monoclinic Ag2ScO4 in No. 15 / r2SCAN / Ag–O nearest-neighbor distance 2.00 Å / Sc–O nearest-neighbor distance 2.19 Å
ThTl4Po4 in C2/m / r2SCAN+rVV10 / Th–Po nearest-neighbor distance 3.18 Å / Tl–Po nearest-neighbor distance 3.25 Å
FeB4 in P63/mmc / r2SCAN / first-neighbor distance r(B–B) 1.69 Å / Fe–B nearest-neighbor distance 2.07 Å
orthorhombic BaRhBiSb in No. 63 / r2SCAN+rVV10 / Rh–Sb nearest-neighbor distance 2.66 Å / Rh–Bi nearest-neighbor distance 2.70 Å / Ba–Sb nearest-neighbor distance 3.59 Å
NaLiMgO2 in P3m1 / r2SCAN / Li–O nearest-neighbor distance 1.91 Å / Mg–O nearest-neighbor distance 1.97 Å / Na–O nearest-neighbor distance 2.41 Å
orthorhombic La3PdAu2Hg2In in No. 38 / r2SCAN / Pd–In nearest-neighbor distance 2.74 Å / Pd–Hg nearest-neighbor distance 2.91 Å / Au–In nearest-neighbor distance 2.99 Å / La–Au nearest-neighbor distance 3.15 Å
AlB2-type LuB2 / r2SCAN / first-neighbor distance r(B–B) 1.86 Å / Lu–B nearest-neighbor distance 2.62 Å
orthorhombic Y4InGaO in No. 63 / r2SCAN / Y–O nearest-neighbor distance 2.30 Å / Y–Ga nearest-neighbor distance 3.01 Å / Y–In nearest-neighbor distance 3.14 Å
Zn3MnF8 in Cm / r2SCAN+U / Zn–F nearest-neighbor distance 1.90 Å / Mn–F nearest-neighbor distance 1.97 Å
orthorhombic CaCr2O(PO4)2 in No. 62 / r2SCAN+U / P–O nearest-neighbor distance 1.49 Å / Cr–O nearest-neighbor distance 1.89 Å / Ca–O nearest-neighbor distance 2.31 Å
monoclinic HfI2Br2 in No. 13 / r2SCAN+rVV10 / Hf–Br nearest-neighbor distance 2.47 Å / Hf–I nearest-neighbor distance 2.85 Å
orthorhombic LaMn2GeC in No. 63 / r2SCAN / Mn–C nearest-neighbor distance 1.93 Å / Mn–Ge nearest-neighbor distance 2.57 Å / La–C nearest-neighbor distance 2.76 Å
rhombohedral MnTi2(PO4)3 in No. 167 / r2SCAN+U / P–O nearest-neighbor distance 1.53 Å / Ti–O nearest-neighbor distance 1.92 Å / Mn–O nearest-neighbor distance 2.23 Å
La3GdO4Br4 in P4mm / r2SCAN / Gd–O nearest-neighbor distance 2.31 Å / La–O nearest-neighbor distance 2.37 Å / Gd–Br nearest-neighbor distance 3.27 Å / La–Br nearest-neighbor distance 3.27 Å
cubic ZrRhCuSn in No. 216 / r2SCAN / Rh–Sn nearest-neighbor distance 2.79 Å / Zr–Cu nearest-neighbor distance 2.79 Å / Zr–Rh nearest-neighbor distance 2.79 Å
rhombohedral Sr2LaSbO6 in No. 148 / r2SCAN / Sb–O nearest-neighbor distance 2.00 Å / La–O nearest-neighbor distance 2.38 Å / Sr–O nearest-neighbor distance 2.52 Å
tetragonal CaAu2Ge2 in No. 139 / r2SCAN / first-neighbor distance r(Ge–Ge) 2.43 Å / Au–Ge nearest-neighbor distance 2.61 Å / Ca–Ge nearest-neighbor distance 3.38 Å
tetragonal Cu6NbVSe8 in No. 111 / r2SCAN / V–Se nearest-neighbor distance 2.35 Å / Cu–Se nearest-neighbor distance 2.40 Å / Nb–Se nearest-neighbor distance 2.45 Å
tetragonal Ti2AuIn in No. 123 / r2SCAN / Au–In nearest-neighbor distance 2.89 Å / first-neighbor distance r(Ti–Ti) 2.89 Å
tetragonal PmOCl in No. 129 / r2SCAN / Pm–O nearest-neighbor distance 2.32 Å / Pm–Cl nearest-neighbor distance 3.09 Å
rhombohedral K2Ca(TeO3)2 in No. 166 / r2SCAN / Te–O nearest-neighbor distance 1.86 Å / Ca–O nearest-neighbor distance 2.37 Å / K–O nearest-neighbor distance 2.75 Å
orthorhombic Y3Sc3In2 in No. 47 / r2SCAN / first-neighbor distance r(Sc–Sc) 3.27 Å / Y–Sc nearest-neighbor distance 3.27 Å / Y–In nearest-neighbor distance 3.29 Å / first-neighbor distance r(Y–Y) 3.35 Å
trigonal Pr3Al4Si6 in No. 164 / r2SCAN / first-neighbor distance r(Si–Si) 2.42 Å / Al–Si nearest-neighbor distance 2.50 Å / Pr–Si nearest-neighbor distance 3.07 Å
hexagonal MgPd3 in No. 194 / r2SCAN / Mg–Pd nearest-neighbor distance 2.77 Å
tetragonal La5Al4Br4 in No. 140 / r2SCAN+rVV10 / first-neighbor distance r(Al–Al) 2.65 Å / La–Br nearest-neighbor distance 3.14 Å
hexagonal BaMgAg3 in No. 194 / r2SCAN / first-neighbor distance r(Ag–Ag) 2.81 Å / Mg–Ag nearest-neighbor distance 2.83 Å / Ba–Ag nearest-neighbor distance 3.48 Å
TiFeCo2 in Fm-3m / r2SCAN / Fe–Co nearest-neighbor distance 2.52 Å / Ti–Co nearest-neighbor distance 2.52 Å
Ba2GeO2Te2 in P21/m / r2SCAN+rVV10 / Ge–O nearest-neighbor distance 1.79 Å / Ge–Te nearest-neighbor distance 2.54 Å / Ba–O nearest-neighbor distance 2.77 Å
C7H15NaO7Te in P21 / r2SCAN+rVV10 / H–O nearest-neighbor distance 0.98 Å / H–C nearest-neighbor distance 1.08 Å / C–O nearest-neighbor distance 1.35 Å / first-neighbor distance r(C–C) 1.38 Å / O–Te nearest-neighbor distance 1.86 Å / Na–O nearest-neighbor distance 2.31 Å
tetragonal Sr5Au2Zn in No. 140 / r2SCAN / first-neighbor distance r(Au–Au) 3.03 Å / Sr–Au nearest-neighbor distance 3.27 Å / Sr–Zn nearest-neighbor distance 3.57 Å
triclinic C10H13BrO4S in No. 2 / r2SCAN+rVV10 / C–H nearest-neighbor distance 1.08 Å / C–O nearest-neighbor distance 1.20 Å / first-neighbor distance r(C–C) 1.34 Å / O–S nearest-neighbor distance 1.45 Å / C–Br nearest-neighbor distance 2.00 Å
hexagonal CaZnGa in No. 187 / r2SCAN / Zn–Ga nearest-neighbor distance 2.57 Å / Ca–Zn nearest-neighbor distance 3.17 Å